formula	space group	method	result
TiNbMnCo	P4mm, #99	r2SCAN	mean Bader charge (Ti) 1.26 e; mean Bader charge (Nb) 0.75 e; mean Bader charge (Mn) -0.92 e; mean Bader charge (Co) -1.09 e
Ti4TaAl3	P4/mmm	r2SCAN	volume 16.4 Å³/atom
CsThSe2F	P2_1/m, #11	HSE06	calculated least direct gap 3.35 eV; calculated band gap with spin-orbit coupling 3.27 eV; calculated least direct gap with spin-orbit coupling 3.27 eV
Mg3Co3Si8	F-43m	r2SCAN	formation energy -0.23 eV/atom
C11H10N4O3S2	P-1, #2	r2SCAN+rVV10	mean Bader basin volume (C) 8.8 Å³; mean Bader basin volume (H) 6.5 Å³; mean Bader basin volume (O) 16.9 Å³; mean Bader basin volume (N) 15.8 Å³; mean Bader basin volume (S) 15.3 Å³
Mn5Pd6Sn	P2/m	r2SCAN	nearest neighbours (Mn–Pd) 2.71 Å; nearest neighbours (Pd–Sn) 2.76 Å
PZO (PbZrO3)	R-3c, #167	r2SCAN	mean electron effective mass 0.44 m_e
CoOs2F12	P-1, #2	r2SCAN+U+rVV10	nearest neighbours (Os–F) 1.84 Å; nearest neighbours (Co–F) 2.03 Å